First-principles data

compound & symmetry & case & theory & remark & result \\
\hline
layer of CHC adsorbed on the molybdenum/silicon-terminated (110) face of tetragonal-phase MoSi$_{2}$ & - & periodic surface cell of 1.25 square nanometres & RPBE//rev-vdW-DF2 & not checked against measurements; at best metastable in rev-vdW-DF2; lies above a mixture of thinner and denser layers in rev-vdW-DF2 & mean formation energy per adsorbate at 7.2 per nm², against CH$_{4}$(g) and H$_{2}$(g) 4.32 eV \\
am-InGaZnO$_{4}$ & - & In atom (bonded to 5 O; 3.45 Å from the defect) at an O vacancy (charge 0; the missing O was bonded to 2 Ga and 1 Zn; nearest metals Ga at 1.4 Å, Ga at 1.5 Å, Zn at 2.8 Å, In at 2.9 Å and In at 3.4 Å) & HSE06 on r2SCAN geometries & such values missed their lab check, which had only other elements; a learned potential made the glass; includes a lasting rearrangement of the glass & C_Q (e²qQ/h) of ¹¹⁵In -140 MHz \\
H solute at the hcp Ru Σ7 (0001) twist grain boundary & - & solute coverage of one atom per 1.33 nm² & RPBE & only its sign in r2SCAN was checked against measurements & Rice-Wang change in cleavage work per impurity atom (negative when embrittling), impurity at its minimum-energy site on either cleaved surface -0.69 eV \\
MgAl$_{2}$O$_{4}$ spinel & Fd-3m & Ge replacing Mg & r2SCAN with HSE06 band edges & such peaks were too low in GaN & peak photon energy emitted if hole capture by the 0 charge state is radiative 3.04 eV \\
Mo vacancy on Mo/Si-terminated A15 Mo3Si(100) & - & most stable termination, unreconstructed & PBEsol & not checked against measurements & effective formation energy, measured from the perfectly stoichiometric bulk crystal at 300 °C 0.98 eV \\
hydroxylated bixbyite Y2O3(111), with 3.1 bridging OH per nm² & - & Cl atom (in ClMoO2; bonded to Mo) of the adsorbed product of the step O-H* + MoO2Cl2 → O-MoO2Cl* + HCl, coverage 0.52 per nm² & r2SCAN on r2SCAN+rVV10 geometries & the product may have lower forms & Bader atomic charge q(Cl) in the electronic ground state -0.52 e \\
splitting of chemisorbed Pt(CH$_{2}$) into a platinum adatom and adsorbed CH$_{2}$ on Pt(111) & - & - & RPBE//rev-vdW-DF2 & this method puts whole depositions too far uphill & ΔE$_{r}$ (each adsorbed species calculated separately) 0.33 eV \\
formation of [WO$_{2}$(C$_{2}$H$_{4}$NO$_{2}$)(C$_{2}$H$_{5}$NO$_{2}$)(OH)] and H$_{2}$O from [WO$_{2}$(C$_{2}$H$_{4}$NO$_{2}$)(OH)(H$_{2}$O)] and C$_{2}$H$_{5}$NO$_{2}$ in aqueous solution & - & ligand, in any protonation state: glycinate & ωB97M-V/SMD//B3LYP-D4 with 12 explicit outer waters & not checked against measurements, and ωB97M-V/SMD's mean absolute error on binding constants is 1.8 log units & log10 equilibrium constant (25 °C) -2.1; standard molar Gibbs energy of reaction at 25 °C 11.9 kJ mol⁻¹ \\
gaseous InCl(OMe)⁺ & - & singlet, cation of: chloro(methoxo)indium & ωB97X-D3(BJ) & - & zero-point vibrational energy 1.173 eV; min. harmonic vib. freq. 78 cm⁻¹; highest harmonic frequency 3184 cm⁻¹ \\
ring-opening step cyclo[CCCH$_{2}$CHCCCH$_{2}$CH]* -> CCH$_{2}$CHCCCH$_{2}$CHC* on the Ir(111) surface & - & - & RPBE//rev-vdW-DF2 & - & activation energy from the adsorbed reactant 1.25 eV \\
ZrN & Fm-3m & Mn diffusion by exchange with a vacancy, N-site substitutional–vacancy pair, vacancy also on the N site & RPBE on r2SCAN geometries & not checked against measurements & solute–vacancy binding enthalpy at 0 K (positive when the pair is bound) 0.05 eV \\
polar orthorhombic (Pca21) Hf$_{0.5}$Zr$_{0.5}$O$_{2}$ with Ce on 6.25% of the cation sites & - & zero external stress, single Hf$_{15}$Zr$_{15}$Ce$_{2}$O$_{64}$ SQS cell, concerted ferroelectric switching by O migration across the cation layers via Pbcm & HSE06 on r2SCAN+rVV10 geometries & - & theoretical energy gap (at the transition state) 3.99 eV \\
germanium incorporated at one Si lattice site 4.5 Å beneath the CoSi$_{2}$(111) surface (Si-terminated) & - & - & BEEF-vdW on rescaled rev-vdW-DF2 geometries & the same calculation in rev-vdW-DF2 missed its lab check on pure metals; the thin clean slab is slightly more stable with its upper planes slid & Ge_Si defect formation energy with chemical potentials from solid Ge and solid Si 0.75 eV; E$_{segr}$ from a like site at 6.1 Å depth to this site (negative if exothermic) 0.00 eV \\
monoclinic HfO$_{2}$ & - & B replacing O, 4e lattice site, 3 Hf and 1 O in the nearest-neighbour shell, mean separation 2.19 Å, formation energies referenced to the elements in their standard phases & HSE06 & an unsure finite-size correction; not checked against measurements & midgap formation energy 5.45 eV; favored charge state for the Fermi level at the gap center 5 e; ΔE$_{f}$(q = +5) with the Fermi energy at the VBM -8.76 eV \\
Al adatom on Al-terminated D513 Ni2Al3(0001) & - & most stable termination, unreconstructed & r²SCAN & not checked against measurements; uses lower magnetic states in which it wasn't relaxed; this ideal face wouldn't be stable in equilibrium & ν$_{HTST}$ 12 THz; absolute value of the transition-state imaginary frequency 2.2 THz \\
fifth transition state in the aqueous cleavage of the Si-N bond of SiH(NH2)2-NHSiH3 (a cluster model of hydrogen-rich nitride or polysilazane) by H3PO4 & - & 3 further explicit waters, etchant at 1 mol/L, associative path; at this point: Si-N breaks & B3LYP-D4/C-PCM & - & Si(central)–N(leaving) bond length 2.648 Å; imaginary-mode frequency ν$_{i}$ (magnitude) 94 cm⁻¹ \\
gaseous CHFClI & - & name: chlorofluoroiodomethane & r2SCAN-D4//ωB97X-D3(BJ) & not checked against measurements & AEA to a weakly bound anionic complex of fragments 1.50 eV \\
an isolated pair of neutral Ru and Pt atoms & - & lowest electronic state found, relative to the separate atoms & scalar-relativistic MP2 & not checked against measurements; lacks spin-orbit coupling, which matters here & interaction energy at a separation of 1.1 Å 151.4 eV; interaction energy at a separation of 1.2 Å 91.90 eV; interaction energy at a separation of 1.3 Å 55.41 eV; interaction energy at a separation of 1.4 Å 32.69 eV; interaction energy at a separation of 1.5 Å 18.45 eV; interaction energy at a separation of 1.8 Å 0.325 eV \\
perovskite SrTiO$_{3}$ with 1 V_Sr + 1 V_O per 4 f.u. & - & lowest-energy config. found, stress = 0, SG Cm, pseudocubic a ≤ b ≤ c & LDA & the same calculation in r2SCAN+rVV10 missed its lab check; functionals disagree on whether it's polar; the cell is polar, so this may be a frozen ferroelectric's response; omits the quantum motion that keeps real SrTiO3 non-polar & soft TO mode frequency for E ∥ a 237 cm⁻¹; wavenumber of the soft transverse optical phonon polarised along b 222 cm⁻¹; frequency of the c-polarised soft phonon 49 cm⁻¹; relative contribution of the soft mode to the lattice dielectric constant along a 0.33; soft-mode share of the b-axis lattice permittivity 0.13; fractional soft-mode contribution to ε$_{ion}$ along c 0.96 \\
bare W(110) & - & reaction HfCl4 → HfCl3* + Cl* at a full inhibitor layer of thiophene (bound by thiophene → C4H4S*; 2.7 per nm²), 1.48 nm² cell & r2SCAN+rVV10 & not checked against measurements & E(adsorbed products) − E(separated reactants) -0.66 eV \\
Rh on W's site in free-standing monolayer 2H-WSe2 & - & - & r2SCAN+rVV10 & not checked against measurements & E$_{f}$ (q = 0, fcc Rh and bcc W references) 2.80 eV \\
isolated TiO$_{2}$(100) slab of 6 cation layers cleaved from bulk anatase (I41/amd) & - & pristine surface & one-shot HSE06 on r2SCAN+rVV10 orbitals and geometries & not checked against measurements; these methods wrongly put other TiO2 phases below rutile & energy difference ΔE relative to the bulk tetragonal rutile (P42/mnm) phase 158.8 meV per cation; E$_{rel}$ of the parent bulk (ref. bulk rutile, P42/mnm) -90.5 meV per cation \\
distorted cubic TaN(100) without adsorbates & - & C atom (bonded to H and 2 C, and to Ta of the surface) of intact adsorbed acetylacetone (enol), θ = 0.65 nm⁻² & PBEsol ΔSCF on r2SCAN+rVV10 geometries & its lab check passed, but had no case like this; the thin slab distorts; the surface is metastable, as it has a lower form; the slab is probably too thin, so it may be 0.4 eV off; at best metastable, as a reacted form is lower & binding energy E$_{b}$ of the carbon 1s level with respect to the Fermi energy after calibration to one experimental line 284.77 eV \\
polar orthorhombic (Pca21) HfO2 with Ce on 12.5% of the cation sites, with the dopants filling adjacent cation planes in turn, normal to the polar phase's a axis & - & stress-free, Hf28Ce4O64 cell, uniform polarization reversal with the polar and spacer layers swapping roles & LDA & the same calculation in r2SCAN+rVV10 missed its lab check; another path to the same state is lower; real films switch at far lower fields & intrinsic switching field from the maximum slope of the energy path, forward 19.8 MV/cm; ideal coercive field from the steepest point of the switching energy profile, backward 19.8 MV/cm \\